Simulation summary

Se vacancy with added 2 F near the interface of amorphous HfO2 on monolayer WSe2, at a depth of 1.6 Å in single-layer WSe2 from interface 1 by HISS (remark: one site in one model; not checked against measurements) => −ΔE for the capture of 2 free F atoms, with q = 0 before and after capture 9.17 eV, −ΔE for the capture of 2 free F atoms, with q = -1 before and after capture 9.29 eV, −ΔE for the capture of 2 free F atoms, with q = -2 before and after capture 9.31 eV, binding energy (positive if bound) relative to 2 free F atoms (Fermi level at the VBM of monolayer WSe2) 9.17 eV, binding energy (positive if bound) relative to 2 free F atoms (Fermi level at mid-gap of monolayer WSe2) 9.17 eV, binding energy (positive if bound) relative to 2 free F atoms (Fermi level at the CBM of monolayer WSe2) 9.31 eV
defect complex V_O + 2 F near the heterointerface of an amorphous Al2O3 film on amorphous InGaZnO4, depth in a-InGaZnO4 = 0.2 Å, relative to interface 1 by r²SCAN (remark: one site in one model; a lower structure may be missing; not checked against measurements) => energy released on binding 2 free F atoms, for EF = E_VBM of amorphous InGaZnO4 5.93 eV, energy required to remove 2 F as free atoms, with EF at the mid-gap of amorphous InGaZnO4 7.32 eV, binding energy against dissociation into 2 free F atoms (positive = bound), at EF = EC of amorphous InGaZnO4 8.83 eV
an O vacancy with added 2 F near the interface of amorphous SiO2 on amorphous InGaZnO4, 2.2 Å into the amorphous InGaZnO4 from interface 2 by HSE06 (remark: one site in one model; not checked against measurements) => −ΔE for the capture of 2 free F atoms, with q = 0 before and after capture 9.00 eV
defect complex V_O + 2 F near the heterointerface of an amorphous HfO2 film on amorphous In2O3, depth in a-In2O3 = 0.6 Å, relative to interface 1 by r²SCAN (remark: one site in one model; a lower structure may be missing; not checked against measurements) => energy released on binding 2 free F atoms, for EF = E_VBM of amorphous In2O3 6.75 eV, energy required to remove 2 F as free atoms, with EF at the mid-gap of amorphous In2O3 7.77 eV, binding energy against dissociation into 2 free F atoms (positive = bound), at EF = EC of amorphous In2O3 8.89 eV
regular Si-Si bond with added 2 F near the interface of SiO2 on Si(001) (model 3), 1.6 Å deep in Si, measured from interface 1 by HSE06 (remark: one site in one model; not checked against measurements) => −ΔE for the capture of 2 free F atoms, with q = 0 before and after capture 9.19 eV, binding energy (positive if bound) relative to 2 free F atoms (Fermi level at the VBM of Si) 9.19 eV, binding energy (positive if bound) relative to 2 free F atoms (Fermi level at mid-gap of Si) 9.19 eV, binding energy (positive if bound) relative to 2 free F atoms (Fermi level at the CBM of Si) 9.19 eV
defect complex V_O + 2 F near the heterointerface of an amorphous HfO2 film on amorphous In3GaZn2O8, depth in a-In3GaZn2O8 = 0.5 Å, relative to interface 2 by HISS (remark: one site in one model; the defect moves or rebonds away from this site; a lower structure may be missing; not checked against measurements) => energy released on binding 2 free F atoms, for EF = E_VBM of amorphous In3GaZn2O8 3.12 eV, energy required to remove 2 F as free atoms, with EF at the mid-gap of amorphous In3GaZn2O8 6.31 eV, binding energy against dissociation into 2 free F atoms (positive = bound), at EF = EC of amorphous In3GaZn2O8 9.49 eV
defect complex V_O + 2 F near the heterointerface of an amorphous HfO2 film on amorphous InGaZnO4, depth in a-InGaZnO4 = 0.8 Å, relative to interface 1 by HSE06 (remark: one site in one model; a nearby site is lower; a lower state of another sort isn't counted; includes a wider rearrangement of the stack; a lower structure may be missing; not checked against measurements) => energy released on binding 2 free F atoms, for EF = E_VBM of amorphous InGaZnO4 3.11 eV, energy required to remove 2 F as free atoms, with EF at the mid-gap of amorphous InGaZnO4 5.74 eV, binding energy against dissociation into 2 free F atoms (positive = bound), at EF = EC of amorphous InGaZnO4 8.36 eV
defect complex V_O + 2 F near the heterointerface of an amorphous Al2O3 film on amorphous InGaZn4O7, depth in a-Al2O3 = 1.9 Å, relative to interface 1 by HSE06 (remark: one site in one model; a lower structure may be missing; not checked against measurements) => −ΔE for the capture of 2 free F atoms, with q = +2 before and after capture 5.09 eV, energy released on binding 2 free F atoms, for EF = E_VBM of amorphous InGaZn4O7 5.09 eV, energy required to remove 2 F as free atoms, with EF at the mid-gap of amorphous InGaZn4O7 6.51 eV, binding energy against dissociation into 2 free F atoms (positive = bound), at EF = EC of amorphous InGaZn4O7 8.98 eV
defect complex V_O + 2 F near the heterointerface of an amorphous HfO2 film on amorphous InGaZn4O7, depth in a-HfO2 = 1.0 Å, relative to interface 1 by r²SCAN (remark: one site in one model; the defect moves or rebonds away from this site; a lower structure may be missing; not checked against measurements) => energy released on binding 2 free F atoms, for EF = E_VBM of amorphous InGaZn4O7 5.53 eV, energy required to remove 2 F as free atoms, with EF at the mid-gap of amorphous InGaZn4O7 6.85 eV, binding energy against dissociation into 2 free F atoms (positive = bound), at EF = EC of amorphous InGaZn4O7 8.17 eV
an O vacancy with added 2 F near the interface of Al2O3 on Al0.25Ga0.75N(0001), 1.1 Å into the amorphous Al2O3 from interface 2, the N face, (000-1), of Al0.25Ga0.75N against Al2O3 by HSE06 (remark: one site in one model; the defect moves or rebonds away from this site; not checked against measurements) => −ΔE for the capture of 2 free F atoms, with q = 0 before and after capture 10.32 eV, binding energy (positive if bound) relative to 2 free F atoms (Fermi level at mid-gap of Al0.25Ga0.75N) 10.32 eV, binding energy (positive if bound) relative to 2 free F atoms (Fermi level at the CBM of Al0.25Ga0.75N) 10.32 eV
defect complex V_O + 2 F near the heterointerface of an amorphous Al2O3 film on amorphous In3GaZn2O8, depth in a-In3GaZn2O8 = 0.6 Å, relative to interface 2 by HISS (remark: one site in one model; a lower structure may be missing; not checked against measurements) => energy released on binding 2 free F atoms, for EF = E_VBM of amorphous In3GaZn2O8 4.22 eV, energy required to remove 2 F as free atoms, with EF at the mid-gap of amorphous In3GaZn2O8 7.41 eV, binding energy against dissociation into 2 free F atoms (positive = bound), at EF = EC of amorphous In3GaZn2O8 10.60 eV
defect complex V_O + 2 F near the heterointerface of an amorphous HfO2 film on amorphous SiO2, depth in a-HfO2 = 1.2 Å, relative to interface 1 by r²SCAN (remark: one site in one model; includes a wider rearrangement of the stack; not checked against measurements) => −ΔE for the capture of 2 free F atoms, with q = 0 before and after capture 12.50 eV, binding energy against dissociation into 2 free F atoms (positive = bound), at EF = EC of amorphous HfO2 12.50 eV
N vacancy with added 2 F near the interface of Si3N4 on Si(001), 0.1 Å deep in Si, measured from interface 1 by HISS (remark: one site in one model; not checked against measurements) => −ΔE for the capture of 2 free F atoms, with q = +1 before and after capture 11.54 eV, −ΔE for the capture of 2 free F atoms, with q = 0 before and after capture 11.17 eV, −ΔE for the capture of 2 free F atoms, with q = -1 before and after capture 10.68 eV, binding energy (positive if bound) relative to 2 free F atoms (Fermi level at the VBM of Si) 11.54 eV, binding energy (positive if bound) relative to 2 free F atoms (Fermi level at mid-gap of Si) 11.37 eV, binding energy (positive if bound) relative to 2 free F atoms (Fermi level at the CBM of Si) 10.93 eV
defect complex V_O + 2 F near the heterointerface of an amorphous HfO2 film on amorphous InGa3Zn2O8, depth in a-InGa3Zn2O8 = 1.4 Å, relative to interface 1 by r²SCAN (remark: one site in one model; includes a wider rearrangement of the stack; not checked against measurements) => −ΔE for the capture of 2 free F atoms, with q = 0 before and after capture 9.24 eV
regular C-C bond with added 2 F near the interface of SiO2 on the polar faces of 4H-SiC (model 4), depth 1.1 Å in the 4H-SiC, SiO2 on Si-face (0001), interface 1 by HSE06 (remark: one site in one model; the defect moves or rebonds away from this site; not checked against measurements) => −ΔE for the capture of 2 free F atoms, with q = +2 before and after capture 4.76 eV, −ΔE for the capture of 2 free F atoms, with q = 0 before and after capture 4.60 eV, binding energy (positive if bound) relative to 2 free F atoms (Fermi level at the VBM of 4H-SiC) 4.76 eV, binding energy (positive if bound) relative to 2 free F atoms (Fermi level at mid-gap of 4H-SiC) 4.60 eV
an O vacancy with added 2 F near the interface of HfO2 on Si(001), 0.3 Å into the amorphous HfO2 from interface 1, the upper (001) face of Si against HfO2 by HISS (remark: one site in one model; the defect moves or rebonds away from this site; a nearby site is lower; not checked against measurements) => −ΔE for the capture of 2 free F atoms, with q = 0 before and after capture 9.98 eV, binding energy (positive if bound) relative to 2 free F atoms (Fermi level at the VBM of Si) 9.98 eV, binding energy (positive if bound) relative to 2 free F atoms (Fermi level at mid-gap of Si) 9.98 eV, binding energy (positive if bound) relative to 2 free F atoms (Fermi level at the CBM of Si) 9.98 eV